formula & symmetry & method & E$_{form}$ [eV/atom] \\
\hline
rhenium(IV) chloride & C2, No. 5 & r2SCAN+rVV10 & -0.88 \\